DFT results

compound  symmetry  system  method  remark  result
GeSi3  P-4m2, tetragonal  Co_i center, ordered alloy, at the chemical-potential limit that minimizes the defect formation energy, μ_Co = -1.23 eV referenced to the element  r2SCAN with HSE06 band edges  a lower state may be missing; not checked against measurements  ΔE_f(q = +1) with the Fermi energy at the VBM 2.13 eV; ΔE_f(q = 0) with the Fermi energy at the VBM 2.90 eV; ΔE_f(q = -1) with the Fermi energy at the VBM 3.85 eV; formation energy with the Fermi level at midgap 2.60 eV
bixbyite Sc2O3  -  Si_i center, at the chemical-potential limit giving the lowest formation energy, Δμ(Si) = 0 eV (elemental reference)  r2SCAN with HSE06 band edges  a lower state may be missing; not checked against measurements  ΔE_f(q = +2) with the Fermi energy at the VBM -3.17 eV; ΔE_f(q = +1) with the Fermi energy at the VBM 1.78 eV; ΔE_f(q = 0) with the Fermi energy at the VBM 5.75 eV; ΔE_f(q = -1) with the Fermi energy at the VBM 10.53 eV; ΔE_f(q = -2) with the Fermi energy at the VBM 15.37 eV
alpha-MoTe2  -  Ge_Te center, growth conditions chosen to minimise the dopant's formation energy, chemical potentials of 0 eV (Ge) and -0.19 eV (Te) referenced to the elements  r2SCAN+rVV10 with HSE06 band edges  a lower state may be missing; not checked against measurements  ΔE_f(q = -1) with the Fermi energy at the VBM 2.35 eV
wurtzite CdS  P63mc  interstitial O, in the growth that favours it most, with chemical potentials relative to the elements of -1.98 eV for O  r2SCAN+rVV10 with HSE06 band edges  a lower state may be missing; the defect may not keep this charge in a larger cell; not checked against measurements  ΔE_f(q = +2) with the Fermi energy at the VBM 2.02 eV